unsupported 6-cation-layer ZrO2 (100) slab cleaved from the antipolar Pbca phase, top and bottom surfaces each with 4 H2O added per 27 Å², Miller indices of the 10.1 × 5.3 × 5.1 Å cell; one-shot HSE06 on r²SCAN+rVV10 orbitals and geometries (remark: not checked against measurements; some molecules are loosely bound and turn easily; sensitive to the arrangement of H; the k-mesh can miss a band edge); IP (average of both sides) 8.71 eV; electron affinity E_vac − EC (avg. of both sides) 3.00 eV; calculated Eg (counting any surface states) 5.70 eV
In-Ga-O in the amorphous phase (In:Ga at. ratio 1:2), O atom (bonded to 1 In and 2 Ga; 3.18 Å from the defect) at an O vacancy holding one H (charge +1; as H on metal; the missing O was bonded to 4 In; nearest metals In at 2.1 Å, In at 2.2 Å, In at 2.3 Å, Ga at 3.3 Å and In at 3.6 Å); DFT (r2SCAN) (remark: such values missed their lab check; a learned potential made the glass); C_Q (e²qQ/h) of ¹⁷O 4.97 MHz; quadrupolar asymmetry parameter ηQ 0.27
reaction Ta(N(CH3)2)(NH3)* → Ta(N(CH3)2)* + NH3* on N-terminated ε-TaN(10-11); harmonic transition-state theory on RPBE//rev-vdW-DF2; log10 of the forward rate constant in s⁻¹ at 200 °C 5.7; log10 of the forward rate constant in s⁻¹ at 300 °C 6.9; log10 of the forward rate constant in s⁻¹ at 400 °C 7.7; lg(k_rev/s⁻¹) at 300 °C, site-normalised, unit coverages 2.3
methylated amorphous SiO2 as a model for SiOCH, with 2.8 Si–CH3 nm⁻² and 1.4 OH nm⁻², 1-hexene adsorbed, A = 1.45 nm² per cell; transition-state theory on r²SCAN+rVV10 (remark: not checked against measurements; one patch of a glass that a learned potential made; the slab may have a lower form); kB T² d ln k_des/dT for molecular desorption at 250 °C 0.55 eV; log10 of the pre-exponential factor for molecular desorption in s⁻¹ at 250 °C 17.1; base-10 logarithm of the rate constant for desorption of the intact molecule in s⁻¹ at 150 °C 10.5; base-10 logarithm of the rate constant for desorption of the intact molecule in s⁻¹ at 250 °C 11.7; base-10 logarithm of the rate constant for desorption of the intact molecule in s⁻¹ at 350 °C 12.6; base-10 logarithm of the rate constant for desorption of the intact molecule in s⁻¹ at 450 °C 13.2
Mo(110) surface with a 1/2 ML (2×1) oxygen overlayer in threefold sites, C atom (in C2F3O2; bonded to 2 O and C) of reacted CF3COOH (split into C2F3O2 (on Mo) and H (on Mo)), surface coverage 0.89 nm⁻²; r²SCAN ΔSCF on r²SCAN+rVV10 geometries (remark: its lab check passed, but had no case like this; other products may be lower); Fermi-referenced C 1s XPS binding energy calibrated to a single measured peak 287.48 eV
Cu2O(100) surface bearing 5.6 bridging OH groups per nm², representing the native oxide of copper, reaction Ru(EtCp)2 → C14H17Ru* + H* (by C-H scission, and then H2O leaves to the gas; Ru(EtCp)2 = bis(ethylcyclopentadienyl)ruthenium) at a full inhibitor layer of acetylacetone (enol) (bound by Hacac + OH* → C5H7O2* + H2O; 2.8 per nm²), less one molecule per cell,, A = 1.43 nm² per cell; HSE06-D3(BJ)//r²SCAN+rVV10 (remark: not checked against measurements); TS energy relative to separated reactants 0.58 eV; activation energy from the adsorbed state 1.62 eV; change in transition-state energy on inhibition, inhibited minus uninhibited, most favourable site on each surface 0.13 eV; ΔE, separated reactants → adsorbed products -0.39 eV; ΔEr for non-interacting reactants going to non-interacting products -0.24 eV
amorphous oxide with a metal composition of In:Ga:Zn = 2:1:2, hydroxyl's O at interstitial H (charge -1; with two electrons trapped on metals); r²SCAN ΔSCF (remark: a learned potential made the glass; without the cell's charged background, about 0.2 eV higher per unit of positive charge; most sites may ionize in a larger cell; some sites aren't minima in HSE06; most sites include a lasting rearrangement of the glass; most sites are probably less stable than at charge +1); avg. ΔBE(O 1s) (16 sites, vs. mean O BE of the defect-free film) 0.94 eV; O 1s core-level binding energy shift relative to the O average in the defect-free film (minimum over 16 sites) 0.00 eV; O 1s binding energy minus its mean over O atoms in the defect-free film, highest of 16 sites 1.73 eV; O 1s core-level shift (CLS) from the mean O 1s binding energy of the defect-free film, averaged over the 3 sites with 2 In and 1 Zn nearest neighbours 0.86 eV; O 1s core-level shift (CLS) from the mean O 1s binding energy of the defect-free film, averaged over the 3 sites with 1 In and 1 Zn nearest neighbours 0.35 eV; O 1s core-level shift (CLS) from the mean O 1s binding energy of the defect-free film, averaged over the 3 sites with 1 In and 2 Zn nearest neighbours 1.03 eV
amorphous InGaZnO4 (cooled at 270 K/ps), O atom (bonded to 2 In, 1 Ga and 1 Zn at 1.96 to 2.23 Å), defect-free, quenched sample 7; r²SCAN with semicore states (remark: such values missed their lab check; a learned potential made the glass); C_Q (e²qQ/h) of ¹⁷O -4.12 MHz
tetragonal P42/nmc HfO2 with Al substituting 12.5% of the cation sites and charge-compensating vacancies on 3.12% of the O sites, epitaxial constraint: polar phase (001), biaxial strain -2%, orientation of lowest energy for this phase, 1 SQS, Hf28Al4O62; r²SCAN+rVV10 (remark: the tetragonal cell is distorted, and is tetragonal only on average); mean Born dynamical charge of Al 3.09 e; mean Born dynamical charge of Hf 5.10 e; mean Born dynamical charge of O -2.50 e
perovskite-type BaTiO3, film with 0% biaxial strain in the (111) plane, R3m symmetry, pseudocubic frame with a ≤ b ≤ c, single-domain state at constant strain and 0 K; DFT (LDA) (remark: the same calculation in r2SCAN+rVV10 missed its lab check; functionals give different space groups; the cell is polar, so this may be a frozen ferroelectric's response); average static permittivity ⟨εs⟩ 91.3; static dielectric constant perpendicular to the film 105; εa(0) 103; static εr along b 84.2; static relative permittivity along the c axis 86.7
layered hexagonal (held flat) AlN with Si on 12.5% of the cation sites and compensating vacancies on 4.17% of the cation sites, stress-free, one quasi-random Al40Si6N48 cell; DFT (PBEsol) (remark: not checked against measurements); relative energy (wurtzite phase = 0) 184.5 meV per formula unit
the gas-phase reaction HfCl3(OH) → HfCl3 + OH; a collision-limit estimate on ωB97M-V//PBE0-D3(BJ) (remark: not checked against measurements); log10 of an upper bound on the high-pressure rate constant in s⁻¹ at 200 °C -43.8; log10 of an upper bound on the high-pressure rate constant in s⁻¹ at 300 °C -33.2; log10 of an upper bound on the high-pressure rate constant in s⁻¹ at 400 °C -25.8
cyclopentadienyl (Cp) adlayer on Ir(211), in-plane cell area 1.82 nm²; optB88-vdW//rev-vdW-DF2 (remark: not checked against measurements); average formation energy per adsorbate at a coverage of 3.8 nm⁻², relative to gas-phase CH4 and H2 4.45 eV
bare W(110) slab, HfI4 adsorbed on a full inhibitor layer of aniline (bound by aniline → C6H6N* + ½ H2; 2.0 per nm²), surface cell area 1.48 nm², p = 10 Pa; transition-state theory on rev-vdW-DF2//r²SCAN+rVV10 (remark: not checked against measurements; the inhibitors move aside, over an unknown barrier; with estimated vibrations); log10 of the equilibrium fractional coverage of the molecular (non-dissociated) precursor state at 250 °C, ignoring its reactions 0.0
Zn substituting for one Nb atom at a depth of 1.2 Å in Si-terminated NbSi2(10-12); r²SCAN+rVV10 on rescaled rev-vdW-DF2 geometries (remark: the same calculation in rev-vdW-DF2 missed its lab check on pure metals); Zn_Nb defect formation energy with chemical potentials from solid Zn and solid Nb 2.09 eV; segregation energy ΔE_seg referenced to a like site 4.1 Å beneath the surface (negative values favour this site) -1.83 eV
gaseous TeOCl2⁺, doublet, cation of: dichlorooxotellurium; ωB97X-D3(BJ); harm. freq. (mode 1/6, ascending) 138 cm⁻¹; harm. freq. (mode 2/6, ascending) 150 cm⁻¹; harm. freq. (mode 3/6, ascending) 189 cm⁻¹; harm. freq. (mode 4/6, ascending) 442 cm⁻¹; harm. freq. (mode 5/6, ascending) 449 cm⁻¹; harm. freq. (mode 6/6, ascending) 659 cm⁻¹
C2H2 adsorbed on Pt(111); rev-vdW-DF2 (remark: this method missed its lab check on binding energies); Gibbs free energy change on adsorption (harmonic) at 200 °C and 10 Pa -1.42 eV; Gibbs free energy change on adsorption (harmonic) at 300 °C and 10 Pa -1.16 eV; Gibbs free energy change on adsorption (harmonic) at 400 °C and 10 Pa -0.90 eV
the gas-phase reaction [AgH]2 → 2 AgH; a collision-limit estimate on PBE0-D3(BJ) (remark: not checked against measurements); log10 of an upper bound on the high-pressure rate constant in s⁻¹ at 200 °C 3.6; log10 of an upper bound on the high-pressure rate constant in s⁻¹ at 300 °C 5.6; log10 of an upper bound on the high-pressure rate constant in s⁻¹ at 400 °C 7.0
the gas-phase ion-pair formation e⁻ + InEt2Cl → InEtCl⁻ + C2H5⁺ + e⁻; ωB97M-V//ωB97X-D3(BJ) (remark: not checked against measurements); reaction threshold energy from thermochemistry at 0 K 8.36 eV
hydroxylated monoclinic HfO2(-111) with 2.3 terminal and 2.3 bridging OH/nm², reaction O-H* + HfCl4 → O-HfCl3* + HCl (first ligand exchange), A = 1.31 nm² per surface cell; rev-vdW-DF2//r²SCAN+rVV10 (remark: r2SCAN+rVV10 missed its lab check on barriers; a lower path may exist); transition state energy with respect to the isolated reactants -1.44 eV; reverse reaction barrier measured from an intermediate 1.08 eV
gas-phase dissociative ionization e⁻ + CoCp(CO)(NH3) → CoCp(CO)⁺ + NH3 + 2 e⁻; ωB97M-V//ωB97X-D3(BJ) (remark: not checked against measurements; a ground state's spin is unsure); reaction threshold energy from thermochemistry at 0 K 7.73 eV
reaction Ir(C2H4)2(Cp)* + H* → Ir(C2H4)2* + CpH* on Si-terminated IrSi(011) (axes b < a < c); harmonic transition-state theory on rev-vdW-DF2 (remark: this method missed its lab check on barriers; the path may rise further; only an estimate, as no saddle converged); lg(k_rev/s⁻¹) at 300 °C, site-normalised, unit coverages -15.2
B-Ta2O5, Ir(Ta) center; r²SCAN with HSE06 band edges; minimum stable charge q_min -2 e
β-Si3N4(0001) with a NH2 coverage of 6.0 nm⁻² and a NH coverage of 6.0 nm⁻², etch step (*N)Si(OH)3 + HCOOH(g) → *NH + Si(OCHO)(OH)3(g) (HCOOH breaking the last Si-N back bond; once the site has reacted with 2 H2O), surface area of 1.50 nm² per cell; r²SCAN+rVV10 (remark: not checked against measurements); reactant adsorption energy before reaction (negative means binding) -0.94 eV; energy change of reaction, separated reactants to products after desorption 0.02 eV; reaction energy to the adsorbed products, referenced to the separated reactants, excluding desorption -1.22 eV; desorption energy of the volatile product 1.24 eV